Calculated properties

1. PbSb2O6-type CaSb2O6 (P-31m), wavelength: 193, thickness: 2000, diameter: 80, bias: 5, gap: HSE06, bands: semilocal: a photodiode's simulation (drift-diffusion, with HSE06's gap and AMSET on r2SCAN's bands) bandwidth (BW) as a photodiode 5.37 GHz, QE at 193 nm 100 %, efficiency-bandwidth product 5.37 GHz, photodiode saturation current density 375.8 A/cm²
2. cubic ZrBaO3, wavelength: 193, thickness: 2000, diameter: 80, bias: 5, gap: HSE06, bands: semilocal: a photodiode's simulation (drift-diffusion, with HSE06's gap and AMSET on r2SCAN's bands) bandwidth (BW) as a photodiode 2.13 GHz, QE at 193 nm 100 %, efficiency-bandwidth product 2.13 GHz, photodiode saturation current density 934.6 A/cm²
3. Zr3O3N2 (Cmcm, no. 63): a photodiode's simulation (drift-diffusion, with HSE06's gap and AMSET on r2SCAN's bands) bandwidth (BW) as a photodiode 4.05 GHz, efficiency-bandwidth product 4.05 GHz, photodiode saturation current density 451.2 A/cm², QE at 248 nm 100 %
4. Al2BeGeN4 (Pmn21, no. 31), wavelength: 193, thickness: 2000, diameter: 80, bias: 5, gap: HSE06, bands: semilocal: a photodiode's simulation (drift-diffusion, with HSE06's gap and AMSET on r2SCAN's bands) bandwidth (BW) as a photodiode 13.92 GHz, QE at 193 nm 100 %, efficiency-bandwidth product 13.92 GHz, photodiode saturation current density 1595.3 A/cm²
5. Hg4ZnBr10 (R-3m), wavelength: 355, thickness: 2000, diameter: 50, bias: 3, gap: HSE06, bands: semilocal, shift: 0.22: a photodiode's simulation (drift-diffusion from r2SCAN+rVV10 and HSE06, with an input set by hand) (remark: with an input set by hand) bandwidth (BW) as a photodiode 1.22 GHz, QE at 355 nm 97 %, efficiency-bandwidth product 1.19 GHz, photodiode saturation current density 190.8 A/cm²
6. In5As3P2 (C2, no. 5): a photodiode's simulation (drift-diffusion, with HSE06's gap and carriers and r2SCAN+rVV10's spectrum) bandwidth (BW) as a photodiode 35.87 GHz, efficiency-bandwidth product 35.79 GHz, photodiode saturation current density 4488.4 A/cm², QE at 850 nm 100 %
7. LiAgCl2 (R-3m), wavelength: 193, thickness: 2000, diameter: 80, bias: 5, gap: HSE06, bands: semilocal: a photodiode's simulation (drift-diffusion, with HSE06's gap and AMSET on r2SCAN's bands) bandwidth (BW) as a photodiode 2.02 GHz, QE at 193 nm 100 %, efficiency-bandwidth product 2.02 GHz, photodiode saturation current density 182.2 A/cm²
8. wurtzite CdSe, wavelength: 630, thickness: 500, diameter: 5, bias: 0, gap: HSE06, bands: semilocal: a photodiode's simulation (drift-diffusion, with HSE06's gap and AMSET on r2SCAN's bands) bandwidth (BW) as a photodiode 22.38 GHz, QE at 630 nm 92 %, efficiency-bandwidth product 20.65 GHz, photodiode saturation current density 2188.0 A/cm²
9. SnSiO4 (I41/amd), wavelength: 248, thickness: 2000, diameter: 80, bias: 5, gap: HSE06, bands: semilocal: a photodiode's simulation (drift-diffusion, with HSE06's gap and AMSET on r2SCAN's bands) bandwidth (BW) as a photodiode 1.07 GHz, QE at 248 nm 41 %, efficiency-bandwidth product 0.44 GHz, photodiode saturation current density 300.2 A/cm²
10. GaCdAsS (R3m, no. 160), wavelength: 530, thickness: 600, diameter: 10, bias: 0.5, gap: HSE06, bands: semilocal: a photodiode's simulation (drift-diffusion, with HSE06's gap and AMSET on r2SCAN's bands) bandwidth (BW) as a photodiode 95.09 GHz, QE at 530 nm 99 %, efficiency-bandwidth product 94.28 GHz, photodiode saturation current density 11535.9 A/cm²
11. Pt2PdP6 (P21/c, no. 14), wavelength: 630, thickness: 600, diameter: 10, bias: 0.5, gap: HSE06, bands: semilocal: a photodiode's simulation (drift-diffusion, with HSE06's gap and AMSET on r2SCAN's bands) bandwidth (BW) as a photodiode 62.75 GHz, QE at 630 nm 100 %, efficiency-bandwidth product 62.75 GHz, photodiode saturation current density 9788.7 A/cm²
12. InLu3O6 (Ia-3, no. 206), wavelength: 193, thickness: 1200, diameter: 40, bias: 3, gap: HSE06, bands: semilocal: a photodiode's simulation (drift-diffusion, with HSE06's gap and AMSET on r2SCAN's bands) bandwidth (BW) as a photodiode 16.96 GHz, QE at 193 nm 100 %, efficiency-bandwidth product 16.96 GHz, photodiode saturation current density 2029.9 A/cm²
13. In3As2P (I-4m2), wavelength: 850, thickness: 1500, diameter: 30, bias: 3, gap: HSE06, bands: hse06: a photodiode's simulation (drift-diffusion, with HSE06's gap and carriers and r2SCAN+rVV10's spectrum) bandwidth (BW) as a photodiode 36.26 GHz, QE at 850 nm 100 %, efficiency-bandwidth product 36.20 GHz, photodiode saturation current density 4545.2 A/cm²
14. Al2MgS4 (R-3m, no. 166): a photodiode's simulation (drift-diffusion, with HSE06's gap and AMSET on r2SCAN's bands) (remark: for evenly absorbed light, since the calculation absorbs none) bandwidth (BW) as a photodiode 7.55 GHz, photodiode saturation current density 2246.5 A/cm²
15. AlGeTe (R-3m), wavelength: 940, thickness: 800, diameter: 10, bias: 2.8, gap: HSE06, bands: hse06: a photodiode's simulation (drift-diffusion, with HSE06's gap and carriers and r2SCAN+rVV10's spectrum) bandwidth (BW) as a photodiode 64.16 GHz, QE at 940 nm 10 %, efficiency-bandwidth product 6.11 GHz, photodiode saturation current density 18628.9 A/cm²
16. Si11As4 (F-43m), wavelength: 850, thickness: 600, diameter: 5, bias: 1.2, gap: HSE06, bands: hse06: a photodiode's simulation (drift-diffusion, with HSE06's gap and carriers and r2SCAN's spectrum) bandwidth (BW) as a photodiode 68.15 GHz, QE at 850 nm 68 %, efficiency-bandwidth product 46.35 GHz, photodiode saturation current density 28462.0 A/cm²
17. tetragonal SiS2 (I-42d, no. 122): a photodiode's simulation (drift-diffusion, with HSE06's gap and AMSET on r2SCAN's bands) bandwidth (BW) as a photodiode 5.77 GHz, efficiency-bandwidth product 5.77 GHz, photodiode saturation current density 287.0 A/cm², QE at 248 nm 100 %
18. TaHfN3 (R-3, no. 148), wavelength: 355, thickness: 2000, diameter: 80, bias: 5, gap: HSE06, bands: semilocal: a photodiode's simulation (drift-diffusion, with HSE06's gap and AMSET on r2SCAN's bands) bandwidth (BW) as a photodiode 2.00 GHz, QE at 355 nm 100 %, efficiency-bandwidth product 2.00 GHz, photodiode saturation current density 1221.9 A/cm²
19. In2MgO4 (R3m, no. 160): a photodiode's simulation (drift-diffusion, with HSE06's gap and AMSET on r2SCAN's bands) bandwidth (BW) as a photodiode 16.53 GHz, efficiency-bandwidth product 16.53 GHz, photodiode saturation current density 1453.7 A/cm², QE at 266 nm 100 %
20. KBO2 (R-3c, no. 167), wavelength: 200, thickness: 1200, diameter: 40, bias: 3, gap: HSE06, bands: semilocal: a photodiode's simulation (drift-diffusion, with HSE06's gap and AMSET on r2SCAN's bands) bandwidth (BW) as a photodiode 0.30 GHz, QE at 200 nm 1 %, efficiency-bandwidth product 0.00 GHz, photodiode saturation current density 70.4 A/cm²
21. chalcopyrite ZnGeAs2 (I-42d), wavelength: 850, thickness: 800, diameter: 10, bias: 2.8, gap: HSE06, bands: hse06: a photodiode's simulation (drift-diffusion, with HSE06's gap and carriers and r2SCAN+rVV10's spectrum) bandwidth (BW) as a photodiode 92.90 GHz, QE at 850 nm 88 %, efficiency-bandwidth product 81.57 GHz, photodiode saturation current density 38398.3 A/cm²
22. SrAl4C2N2 (P42/m), wavelength: 405, thickness: 400, diameter: 20, bias: 0.8, gap: HSE06, bands: semilocal: a photodiode's simulation (drift-diffusion, with HSE06's gap and AMSET on r2SCAN's bands) bandwidth (BW) as a photodiode 16.90 GHz, QE at 405 nm 33 %, efficiency-bandwidth product 5.53 GHz, photodiode saturation current density 5254.2 A/cm²
23. TlAl2As3 (Cc), wavelength: 630, thickness: 600, diameter: 10, bias: 0.5, gap: HSE06, bands: semilocal: a photodiode's simulation (drift-diffusion, with HSE06's gap and AMSET on r2SCAN's bands) bandwidth (BW) as a photodiode 65.16 GHz, QE at 630 nm 99 %, efficiency-bandwidth product 64.20 GHz, photodiode saturation current density 10650.9 A/cm²
24. PdSiS3 (C2/m, no. 12), wavelength: 443, thickness: 2000, diameter: 50, bias: 3, gap: HSE06, bands: semilocal: a photodiode's simulation (drift-diffusion, with HSE06's gap and AMSET on r2SCAN's bands) bandwidth (BW) as a photodiode 9.00 GHz, QE at 443 nm 100 %, efficiency-bandwidth product 8.99 GHz, photodiode saturation current density 517.9 A/cm²